Simulation summary

Within binary-encounter-Bethe (BEB) theory on G0W0 levels//ωB97X-D3(BJ), gaseous HfF(NH2) (name: amidofluorohafnium) (remark: not checked against measurements; the spin-orbit correction may lower a closed shell slightly too much) is found to have an electron-impact ionization rate coefficient (Maxwellian electrons, kT = 2 eV) of 1.4e-15 m³/s, an electron-impact ionization rate coefficient (Maxwellian electrons, kT = 3 eV) of 6.2e-15 m³/s, an electron-impact ionization rate coefficient (Maxwellian electrons, kT = 5 eV) of 2.5e-14 m³/s and an electron-impact ionization rate coefficient (Maxwellian electrons, kT = 10 eV) of 8.8e-14 m³/s.